Calculated properties

When Mg2GeSiP4 in I-4 is calculated with PBEsol+U, the effective mass of electrons is 0.39 m_0.

When Al4CS2O2 in Cmc21 is calculated with r2SCAN, the effective mass of electrons is 0.35 m_0.

We ran PBEsol on CaLu2O4 in Cmcm and found that its effective mass of electrons is 0.71 m_0.

We ran LAK on SnZrGe2O7 in C2 and found that its effective mass of electrons is 1.79 m_0.

We ran PBEsol on Zn3CdO8 in R-3 and found that its effective mass of electrons is 1.38 m_0.

We ran mTASK on Hg2CdZnTe4 in I-4 and found that its effective mass of electrons is 0.07 m_0.

We ran mTASK on ZnCdH2O2F2 in Pm and found that its effective mass of electrons is 0.43 m_0.

When K5AuBi2 in R-3m is calculated with PBEsol, the effective mass of electrons is 0.14 m_0.

When CsBeSb in P-6m2 is calculated with LDA (VWN), the effective mass of electrons is 0.26 m_0.

We ran EV93 on Hf3TiRh4Bi4 in P-43m and found that its effective mass of electrons is 0.44 m_0.

We ran r2SCAN+D4 on Cd2Zn2S3Se in R3m and found that its effective mass of electrons is 0.16 m_0.

When zinc silicon nitride in R3m is calculated with r2SCAN+D3(BJ), the effective mass of electrons is 0.26 m_0.

We ran mTASK on NaHgPS4 in I-4 and found that its effective mass of electrons is 2.19 m_0.

We ran TASK on KSrAs in F-43m (remark: doubtful) and found that its effective mass of electrons is 0.83 m_0.

When Na2CdSTe in P3m1 is calculated with PBEsol, the effective mass of electrons is 0.13 m_0.

When La2InFeO6 in R-3 is calculated with PBEsol+SOC (remark: not the ground state; doubtful), the effective mass of electrons is 4.38 m_0.

We ran MS-B86bl on Pt3S4TeSe in Cm (remark: doubtful) and found that its effective mass of electrons is 0.33 m_0.

We ran GLLB-SC on BaSiS3 in C2/m and found that its effective mass of electrons is 0.77 m_0.

We ran PBEsol on Ga4NAs2Sb in I-42m (remark: doubtful: the gap is so narrow that the bands may be inverted) and found that its effective mass of electrons is 0.03 m_0.

We ran r2SCAN on LiMgHgSb in F-43m and found that its effective mass of electrons is 0.16 m_0.

We ran PBEsol on K2AsF5 in I4mm and found that its effective mass of electrons is 1.25 m_0.

When PtSeBr2 in P21/m is calculated with r2SCAN+rVV10, the effective mass of electrons is 0.52 m_0.

When CsMg2Cd2As3 in Pmmm is calculated with r2SCAN, the effective mass of electrons is 0.13 m_0.

We ran HISS on VCr3SeS5 in P1 (remark: not the ground state) and found that its effective mass of electrons is 0.54 m_0.